DFT results

* Ag_5/SiO2(101) (α-cristobalite, 2.4 OSiMe3 nm⁻², 2.4 OH nm⁻²), putative global minimum, unreacted with the surface: PBEsol (remark: the same calculation in r2SCAN+rVV10 missed its lab check; may include a change of the surface itself; an atom lies within the surface; a cluster changed between flat and heaped in this method; the flat form isn't level) formation energy per atom relative to the bulk metal 1.51 eV, cluster binding energy per atom with respect to atoms in vacuum (> 0 if bound) 1.58 eV, energy cost of dividing into two surface-bound clusters with 3 and 2 atoms 1.45 eV
* a 4-atom Ru cluster on monolayer MoTe2, lowest form found, unreacted with the surface: rev-vdW-DF2 (remark: the same calculation in r2SCAN+rVV10 missed its lab check; rests on an intact structure that is metastable against reacting with the surface) formation energy per atom relative to the bulk metal 2.84 eV, cluster binding energy per atom with respect to atoms in vacuum (> 0 if bound) 4.32 eV, energy cost of dividing into two surface-bound clusters with 2 and 2 atoms 4.08 eV